First-principles data

We ran r2SCAN on HfTaV2Ge2 in P4mm and found that its bulk modulus B is 185 GPa.
We ran r2SCAN on CsGaSe2 in #15 and found that its bulk modulus B is 14 GPa.
When Au3Bi3SeTe5 in #8 is calculated with PBEsol (remark: doubtful: the cells may differ in a second way, such as a distortion that only some of them made, so their differences needn't come from the stated change), the bulk modulus B is 34 GPa.
When SrPdPb3 in I4mm (on the lattice of SrPdSn3) is calculated with PET-OMat-S (machine-learned potential), the bulk modulus B is 74 GPa.
We ran MACE-MPA-0 (machine-learned potential) on GdAgOTe in P4/nmm and found that its bulk modulus B is 61 GPa.
When Nb4PtRu5 in #12 is calculated with PBEsol, the bulk modulus B is 263 GPa.
We ran PBEsol on Mg3Y2LuN3O3 in C2/m and found that its bulk modulus B is 160 GPa.
We ran PBEsol on Mg2Co3Ga in R-3m and found that its bulk modulus B is 125 GPa.